Simulation summary

With r²SCAN, we obtain for Ti5Si3 (I4/mcm) an E_form of -0.78 eV per atom. In experiments on Ti5Si3 (P63/mcm), the formation enthalpy is -579.8 kJ/mol (298 K). Calculations on MnGaAlTe3Se (P2) with r²SCAN+rVV10 yield an E_form of -0.60 eV per atom. Calculations on ScCo2H (C2/m) with r²SCAN yield an E_form of -0.21 eV per atom. With r²SCAN+rVV10, we obtain for NbAl2C3 (R-3m) an E_form of -0.27 eV per atom.